- Ta in place of one Rh atom 3.7 Å below the Rh(100) surface: rev-vdW-DF2 h_Ta above the clean-surface top atomic plane -3.73 Å, shift of Ta from its lattice site 0.01 Å, distance from the tantalum atom to its nearest rhodium neighbor 2.70 Å, Bader charge of the tantalum atom 1.42 e, greatest distance moved by a host atom 0.08 Å
- the aqueous equilibrium [SbCl3(OH)]⁻ + Cl⁻ + H⁺ ⇌ [SbCl4(H2O)]⁻: ωB97M-V/C-PCM//B3LYP-D4 with no outer waters and a literature proton hydration energy (remark: not checked against measurements, and ωB97M-V/SMD's mean absolute error on binding constants is 8.1 log units) log K_eq at 25 °C -0.4
- unmodified HfO₂(-111) in the monoclinic phase, ordered monolayer of the carboxylic acid C7H6O2 (R-COOH → RCOO* + H*, R = phenyl, H* on a surface anion), 1-molecule cell, 2.29 molecules/nm²: rev-vdW-DF2 (remark: not checked against measurements) average reaction energy per adsorbate (uncoated surface and gas as reference, negative = favourable) -2.73 eV, monolayer formation energy per unit area from the uncoated surface and the gas (negative if favourable) -6.3 eV/nm²
- an O vacancy near the interface of amorphous HfO2 on amorphous InGa3Zn2O8, 2.5 Å into the amorphous InGa3Zn2O8 from interface 1, total charge +1, reaction: H in the O vacancy → the vacancy + H on a nearby anion: r2SCAN (remark: one path at one site in one model; not checked against measurements) E_TS − E_IS 0.75 eV, activation energy of the reverse reaction 0.72 eV, ΔE = E_final − E_initial 0.03 eV
- gaseous MgCl(OMe), name: chloro(methoxo)magnesium: ωB97M-V//ωB97X-D3(BJ) ΔE_relax (cation, neutral geometry → cation geometry) -0.40 eV, energy change of the anion on relaxation from the neutral geometry -0.42 eV
- amorphous SiO₂ slab bearing 4.1 OH per square nanometer of surface, loss peak (mostly the O-H stretch of weakly hydrogen-bonded OH bonded to Si; the higher in wavenumber of 2 such) in the infrared difference spectrum (after less before, reacting groups only, field normal to the surface, 20 cm-1 line width) of the step O-H* + O-HfCl3* → (O)2HfCl2* + HCl (earlier: HfCl4 binds at O-H and loses Cl as HCl), cell area 1.5 nm²: r²SCAN+rVV10 (remark: not checked against measurements; one small patch, and a learned potential made the glass; the product may have lower forms) loss of infrared intensity per cell, expressed as that of a single line of equal height 100 km/mol
- an In dangling bond (backed by two As and one O) near the interface of HfO2 on In-terminated InAs(001), 0.3 Å into the InAs from interface 1, the upper cation-terminated (001) face of InAs against HfO2, total charge 0, reaction: In• + H2 → In-H + H: r²SCAN + harmonic transition-state theory (remark: one path at one site in one model; the released atom ends up bonded, not free; an end point may not be fully relaxed; only H's modes are counted; no tunnelling; not checked against measurements) k_f,H/k_f,D at 125 °C 4.4, k_f,H/k_f,D at 400 °C 2.7
- a layer of atomic O on the Al/Ni-terminated NiAl(110) surface, 5.7 O atoms/nm²: r²SCAN+rVV10 on rescaled rev-vdW-DF2 geometries (remark: the same calculation in rev-vdW-DF2 missed its lab check on pure metals; metastable, as a structure with another adatom moved lies lower) mean adsorption energy per O atom (O taken from gaseous H2O minus H2, negative if exothermic) -1.13 eV